According to PBEsol, Sn4Se5S3 (#1) has an average distance between Se and its 2 nearest neighbours of 2.546 angstrom. At the PBE+D3(BJ) level, Se5S (#5) shows an average distance between Se and its 2 nearest neighbours of 2.406 angstrom and an average distance between S and its 2 nearest neighbours of 2.270 angstrom. At the PBE+D3(BJ) level, Bi2Sb2S3Se3 (#8) shows an average distance between Se and its 2 nearest neighbours of 2.743 angstrom.